Calculated properties

| crystal | symmetry | system | theory | remark | result |
|---|---|---|---|---|---|
| tetragonal ordered ZnTe0.5Se0.5 | P-4m2, #115 | V_Te center | DD-RSH-CAM | further charges may be stable | charge-state transition level (0/+2) referenced to the VBM 1.08 eV; charge-state transition level (0/+2) under the CBM 1.35 eV; charge-state transition level (-2/0) referenced to the VBM 1.88 eV; charge-state transition level (-2/0) under the CBM 0.55 eV |
| rhombohedral lanthanum yttrium oxide (La3YO6) | R-3, #148 | Cl_O center, site 18f at 0.03 0.21 0.41 | HSE06 | - | charge-state transition level (0/+1) referenced to the VBM 4.87 eV; charge-state transition level (0/+1) under the CBM 0.52 eV |
| monoclinic Bi2O2Se3Sr2 | C2/m, #12 | Sr_Bi center | r²SCAN with HSE06 band edges | - | charge-state transition level (-1/0) referenced to the VBM 0.01 eV; charge-state transition level (-1/0) under the CBM 1.68 eV |
| CaSn(BO3)2 | R-3 | Be on B's site | HSE06 | - | charge-state transition level (-1/0) referenced to the VBM 1.25 eV; charge-state transition level (-1/0) under the CBM 4.63 eV |
| type-II clathrate germanium | - | H_i center | r²SCAN with HSE06 band edges | further charges may be stable | charge-state transition level (-1/+1) referenced to the VBM 1.27 eV; charge-state transition level (-1/+1) under the CBM 0.15 eV |
| orthorhombic ordered Ga0.2Al0.8P | Imm2, #44 | Mg_Ga center | r²SCAN with HSE06 band edges | further charges may be stable | charge-state transition level (-1/0) referenced to the VBM 0.28 eV; charge-state transition level (-1/0) under the CBM 2.00 eV |
| monoclinic As3PSi2Zn2 | C2, #5 | Li_Zn center | DD-RSH-CAM | - | charge-state transition level (-1/0) referenced to the VBM 0.03 eV; charge-state transition level (-1/0) under the CBM 1.77 eV |
| Sr2MgSb2 | Cmc21 | Ni on Mg's site | HSE06 | - | charge-state transition level (-1/0) referenced to the VBM 0.54 eV; charge-state transition level (-1/0) under the CBM 0.82 eV |